{"formula": "SnPb7Te8", "sg": "P4/mmm, tetragonal", "xc": "DFT-PBEsol", "C33 [GPa]": 127.0, "C44 [GPa]": 15.06, "ν (Hill average)": 0.247, "vL (polycrystal) [km s⁻¹]": 3.178, "speed of sound (shear waves, polycrystal) [km s⁻¹]": 1.841, "Debye characteristic temperature from elastic data [K]": 189.5}
{"formula": "SrBa2B2O6", "sg": "R-3m, rhombohedral", "xc": "DFT-PBEsol", "C33 [GPa]": 87.23, "C44 [GPa]": 25.17, "ν (Hill average)": 0.323, "vL (polycrystal) [km s⁻¹]": 5.076, "speed of sound (shear waves, polycrystal) [km s⁻¹]": 2.597, "Debye characteristic temperature from elastic data [K]": 353.7}
{"formula": "beta-SrCN2", "xc": "DFT-r2SCAN", "C33 [GPa]": 150.4, "C44 [GPa]": 3.64, "ν (Hill average)": 0.402}
{"formula": "PbSnGe2", "sg": "P3m1, trigonal", "xc": "DFT-PBEsol", "C33 [GPa]": 87.75, "C44 [GPa]": 20.85, "ν (Hill average)": 0.283, "vL (polycrystal) [km s⁻¹]": 3.466, "speed of sound (shear waves, polycrystal) [km s⁻¹]": 1.907, "Debye characteristic temperature from elastic data [K]": 203.5}
{"formula": "TiRu2Pt2Al3", "sg": "P4mm", "xc": "DFT-PBEsol", "C33 [GPa]": 391.3, "C44 [GPa]": 98.04, "ν (Hill average)": 0.310, "vL (polycrystal) [km s⁻¹]": 5.630, "speed of sound (shear waves, polycrystal) [km s⁻¹]": 2.956, "Debye characteristic temperature from elastic data [K]": 408.7}
{"formula": "SrPbSO6", "sg": "P312", "xc": "DFT-PBEsol", "C33 [GPa]": 109.9, "C44 [GPa]": 37.62, "ν (Hill average)": 0.315, "vL (polycrystal) [km s⁻¹]": 5.148, "speed of sound (shear waves, polycrystal) [km s⁻¹]": 2.673, "Debye characteristic temperature from elastic data [K]": 374.9}
{"formula": "WRh", "sg": "P4/nmm", "xc": "DFT-PBEsol", "C33 [GPa]": 387.2, "C44 [GPa]": 154.5, "ν (Hill average)": 0.336, "vL (polycrystal) [km s⁻¹]": 5.312, "speed of sound (shear waves, polycrystal) [km s⁻¹]": 2.642, "Debye characteristic temperature from elastic data [K]": 361.2}
{"formula": "Rh3Nb2W", "sg": "P4/mmm, tetragonal", "xc": "DFT-PBEsol", "C33 [GPa]": 440.8, "C44 [GPa]": 135.3, "ν (Hill average)": 0.326, "vL (polycrystal) [km s⁻¹]": 5.696, "speed of sound (shear waves, polycrystal) [km s⁻¹]": 2.897, "Debye characteristic temperature from elastic data [K]": 391.7}
{"formula": "La2CaSiN", "sg": "P4/mmm, tetragonal", "xc": "DFT-HSE06", "C33 [GPa]": 134.6, "C44 [GPa]": 49.94, "ν (Hill average)": 0.225, "vL (polycrystal) [km s⁻¹]": 5.359, "speed of sound (shear waves, polycrystal) [km s⁻¹]": 3.194, "Debye characteristic temperature from elastic data [K]": 364.8}
{"formula": "MoAlB4", "sg": "P6/mmm", "xc": "DFT-PBEsol", "C33 [GPa]": 435.3, "C44 [GPa]": 78.37, "ħω_p (directional average) [eV]": 5.834, "ħω_p,ab [eV]": 5.727, "intraband plasma frequency ωp (E ∥ c) [eV]": 6.042, "mean ρ0 × λ over crystal directions [10⁻¹⁶ Ω m²]": 8.542}
{"formula": "CaNiZnSi2", "sg": "I-4m2", "xc": "DFT-HSE06", "C33 [GPa]": 196.3, "C44 [GPa]": 66.49, "ν (Hill average)": 0.245, "vL (polycrystal) [km s⁻¹]": 6.265, "speed of sound (shear waves, polycrystal) [km s⁻¹]": 3.640, "Debye characteristic temperature from elastic data [K]": 474.3}
{"formula": "ZnAu2GeTe4", "sg": "I-42m, tetragonal", "xc": "DFT-PBEsol", "C33 [GPa]": 66.62, "C44 [GPa]": 24.55, "ν (Hill average)": 0.365, "vL (polycrystal) [km s⁻¹]": 3.208, "speed of sound (shear waves, polycrystal) [km s⁻¹]": 1.478, "Debye characteristic temperature from elastic data [K]": 160.4}
{"formula": "GaIrZr4", "sg": "I422, tetragonal", "xc": "DFT-PBEsol", "C33 [GPa]": 173.0, "C44 [GPa]": 51.26, "ħω_p (directional average) [eV]": 2.931, "ħω_p,ab [eV]": 1.979, "intraband plasma frequency ωp (E ∥ c) [eV]": 4.236, "mean ρ0 × λ over crystal directions [10⁻¹⁶ Ω m²]": 18.03}
{"formula": "Hf4RuAlC2", "sg": "P-6m2", "xc": "DFT-PBEsol", "C33 [GPa]": 305.0, "C44 [GPa]": 91.33, "ν (Hill average)": 0.244, "vL (polycrystal) [km s⁻¹]": 5.095, "speed of sound (shear waves, polycrystal) [km s⁻¹]": 2.965, "Debye characteristic temperature from elastic data [K]": 392.7}
{"formula": "Ti4S2Se5Te", "sg": "P3m1, trigonal", "xc": "rVV10", "C33 [GPa]": 42.59, "C44 [GPa]": 12.30, "ν (Hill average)": 0.252}
{"formula": "SnPb2SSe2", "sg": "P-3m1, trigonal", "xc": "BEEF-vdW", "C33 [GPa]": 70.75, "C44 [GPa]": 39.24, "ν (Hill average)": 0.252, "vL (polycrystal) [km s⁻¹]": 3.472, "speed of sound (shear waves, polycrystal) [km s⁻¹]": 2.000, "Debye characteristic temperature from elastic data [K]": 214.8}